| compound | symmetry | case | method | remark | result |
|---|---|---|---|---|---|
| Ru(0001), with a quarter layer of O in hcp hollows (2×2) | - | surface O atom (bonded to 3 Ru, and to Hf of the adsorbate; 0.1 Å above the adsorbate-free surface's top heavy atom) beside intact adsorbed Hf(NMe2)4, coverage 0.99 per nm² | r²SCAN+rVV10 | - | d<sub>min</sub>(O–Ru) 2.08 Å; maximum bond distance r<sub>max</sub>(O–Ru) 2.09 Å; d(O–Hf_ads) 2.18 Å |
| gas-phase dissociative electron attachment e⁻ + InMe2(NMe2) → InMe(NMe2) + CH3⁻ | - | - | ωB97M-V//ωB97X-D3(BJ) | not checked against measurements | 0 K thermochemical threshold energy 2.73 eV |
| splitting of CHNH* into co-products CH* and NH* on the (111) face of nickel | - | - | rev-vdW-DF2 | this method missed its lab check | activation energy (E<sub>a</sub>) relative to the adsorbed reactant state 0.83 eV |
| the gas-phase dissociative electron attachment e⁻ + Si(vinyl) → Si⁻ + C2H3 | - | - | PBE0-D3(BJ)//ωB97X-D3(BJ) | not checked against measurements | 0 K thermochemical threshold energy 2.02 eV |
| Hhfac adsorbed on Al-terminated θ-CuAl2(001) | - | Hhfac: hexafluoroacetylacetone (enol) | detailed balance with unit sticking on RPBE//rev-vdW-DF2 | the same calculation in rev-vdW-DF2 missed its lab check on binding energies | log₁₀ of the desorption rate coefficient in s⁻¹ at 200 °C 4.7; log₁₀ of the desorption rate coefficient in s⁻¹ at 300 °C 7.2; log₁₀ of the desorption rate coefficient in s⁻¹ at 400 °C 9.0 |
| reaction [Pd(H<sub>2</sub>O)<sub>4</sub>]²⁺ + C<sub>2</sub>H<sub>3</sub>O<sub>2</sub>⁻ ⇌ [Pd(C<sub>2</sub>H<sub>3</sub>O<sub>2</sub>)(H<sub>2</sub>O)<sub>3</sub>]⁺ + H<sub>2</sub>O in aqueous solution | - | ligand, in any protonation state: acetate | DLPNO-CCSD(T)/CBS//B3LYP-D4 plus ωB97M-V/SMD solvation with no outer waters | the same calculation in ωB97M-V/SMD missed its lab check; the method's mean absolute error on like measurements is 9.5 log units | log K for binding at 25 °C 16.0 |
| aqueous oxidation of the Si-Si bond of SiH-Si at a corner of a ten-atom cage cut from silicon and capped with H, as on a (111) face (a cluster model of silicon) by HO2⁻ | - | stepwise oxidation mechanism, 3 additional explicit waters, etchant concentration 1 mol/L | r²SCAN-D4/SMD//B3LYP-D4 | this method missed its lab check | largest free energy barrier at 25 °C measured from the reactants or any preceding minimum 33.7 kJ/mol; log10(k<sub>Eyring</sub>/s⁻¹) per bond at 25 °C with 1 mol/L etchant 6.9 |
| copper | #225 | under [100] uniaxial compressive stress | r2SCAN | - | transverse strain ε<sub>⊥</sub> orthogonal to [010] and the load under an applied compressive strain of 0.8% 0.3 %; transverse strain ε<sub>⊥</sub> orthogonal to [010] and the load under an applied compressive strain of 2% 0.9 %; transverse strain ε<sub>⊥</sub> orthogonal to [010] and the load under an applied compressive strain of 4% 1.8 %; transverse strain ε<sub>⊥</sub> orthogonal to [010] and the load under an applied compressive strain of 6% 2.9 %; transverse strain ε<sub>⊥</sub> orthogonal to [010] and the load under an applied compressive strain of 7% 3.4 %; transverse strain ε<sub>⊥</sub> orthogonal to [010] and the load under an applied compressive strain of 7.5% 3.7 % |
| polar orthorhombic (Pca21) Hf<sub>0.5</sub>Zr<sub>0.5</sub>O<sub>2</sub> with Sc on 6.25% of the cation sites and F on 3.12% of the anion sites | - | at zero stress, single quasirandom Hf<sub>15</sub>Zr<sub>15</sub>Sc<sub>2</sub>O<sub>62</sub>F<sub>2</sub> supercell without domain walls, tensor axes: 1 long axis, 3 along P (P = 0 in fluorite) | HSE06 | not checked against measurements | e33 -1.24 C m⁻²; e31 -1.89 C m⁻²; e32 -1.55 C m⁻²; e15 -0.34 C m⁻²; e24 0.52 C m⁻² |
| Ti on Mo's site beside an adatom of H in free-standing monolayer 2H-MoSe2 | - | - | dielectric-dependent range-separated hybrid r²SCAN | - | equilibrium charge state at midgap -1 e; q<sub>max</sub> (stable charge states) 1 e; q<sub>min</sub> (stable charge states) -1 e |
| hydroxylated α-Al2O3(0001), with 15.3 bridging OH per nm² | - | Cl atom (bonded to B; accepting 2 H bonds from O; one of 3 alike) of intact adsorbed BCl3, coverage 0.73 per nm² | HSE06 ΔSCF on r²SCAN+rVV10 geometries | not checked against measurements; a bond of the surface opens | Cl 2p3/2 core-level shift with respect to B-bound Cl in gaseous BCl<sub>3</sub> -3.39 eV |
| gaseous i-C3F7CN | - | name: heptafluoroisobutyronitrile | ωB97M-V without VV10//ωB97X-D3(BJ) | - | μ 1.60 D; α<sub>iso</sub> (static, electronic) 8.69 Å3 |
| Si<sub>0.5</sub>Ge<sub>0.5</sub>(100)-2×1 surface with one hydrogen atom bonded to each end of every dimer | - | reaction Si-H* + SiH2Cl2 → Si-Cl* + SiH3Cl, cell footprint 1.22 nm² | optB88-vdW//r²SCAN+rVV10 | not checked against measurements; one random arrangement of the alloy | reaction energy to the adsorbed products, relative to the separated reactants -0.36 eV; E(separated products) − E(separated reactants) -0.06 eV; desorption energy of the gaseous by-product 0.30 eV |
| gaseous ZrCl(OH)3 | - | name: chlorotrihydroxozirconium | ωB97M-V//ωB97X-D3(BJ) | not checked against measurements | vertical IP 11.08 eV |
| baddeleyite-type hafnia | - | Al<sub>Hf</sub>–Vac<sub>O</sub> center, net charge +1, at the O lattice position having 3 Hf atoms 2.04 to 2.14 Å away | r2SCAN | - | net atomic charge from Bader analysis for one Hf atom 3.1 Å from the center of the defect 2.60 e; net atomic charge from Bader analysis for one Hf atom 3.2 Å from the center of the defect 2.65 e; avg. Bader charge (2 O sites, 3.3 Å from defect center) -1.33 e; net atomic charge from Bader analysis for one Hf atom 3.3 Å from the center of the defect 2.59 e; avg. Bader charge (3 O sites, 3.6 Å from defect center) -1.32 e; net atomic charge from Bader analysis for one O atom 3.7 Å from the center of the defect -1.36 e |
| gas-phase dissociative electron capture by BCl<sub>2</sub>(OSiH<sub>3</sub>) producing the rearrangement ion [BCl(OSiH<sub>3</sub>)]⁻ and a free Cl atom | - | - | ωB97M-V//ωB97X-D3(BJ) | not checked against measurements | 0 K thermochemical threshold energy 2.59 eV |